DFT results

r2SCAN predicts that cubic Rb₂CdTcBr₆ (#225) has a computed Eg of 0.56 eV.

HSE06 predicts that Ba2BiAt (R-3m) has a computed Eg of 1.44 eV.

r2SCAN+rVV10 gives tetragonal CuGaSnSe₄ (#82) a computed Eg of 0.85 eV. In experiments on CuGaSnSe4 (tetragonal), the band gap is 1.42 eV.

HSE06 predicts that FrLaS2 (R-3m) has a computed Eg of 3.28 eV.

HSEsol gives orthorhombic KAuS₂ (#47) a computed Eg of 1.17 eV.

PBE gives hexagonal K₃Sb (#176) a computed Eg of 0.00 eV. In the lab, K3Sb (α) shows a band gap of 1.1 eV.

HSE06 predicts that cubic K₂TlBi (#225) has a computed Eg of 0.79 eV.

r2SCAN+D3 gives orthorhombic Y₃AlC₃ (#51) a computed Eg of 0.00 eV.

HSE06 with spin-orbit coupling gives AgInS2 (R-3m) a computed Eg of 0.85 eV. Experimentally, AgInS2 (chalcopyrite, I-42d) has a band gap of 1.87 eV (direct).

PBE predicts that orthorhombic CeHg₃Cd₂Zn (#42) has a computed Eg of 0.00 eV.

r2SCAN predicts that KH3F4 (R-3c) has a computed Eg of 8.53 eV.

r2SCAN+rVV10 gives monoclinic TlScP₂S₇ (#5) a computed Eg of 2.18 eV.

HSE06 predicts that monoclinic PbMgOCl₂ (#12) has a computed Eg of 3.82 eV.

r2SCAN+D4 predicts that triclinic AsI₃ (#2) has a computed Eg of 2.35 eV. As measured, AsI3 (R-3) has a band gap of 2.31 eV (90 K, indirect, optical absorption).

PBE+U predicts that double perovskite Ba₂MnWO₆ (#225) has a computed Eg of 2.77 eV.

HSE06 predicts that monoclinic CsSiO₂(OH) (#9) has a computed Eg of 6.54 eV.